[PBEsol] CoPdSe2 (P42/mmc): ρ = 6.72 g/cm3, signed distance to the hull of all other phases (positive above) = 197 meV/atom, density of states at the Fermi energy = 0.64 per eV per atom
[r2SCAN] BaSm2Mn2Sb4 (I-42d): ρ = 6.36 g/cm3, signed distance to the hull of all other phases (positive above) = 273 meV/atom
[r2SCAN+U] LiYCu2O4 (I4/mmm): ρ = 5.54 g/cm3, signed distance to the hull of all other phases (positive above) = 136 meV/atom
[r2SCAN] V2Mo3N6 (P63/mcm): ρ = 7.11 g/cm3, E_coh per atom = 5.85 eV per atom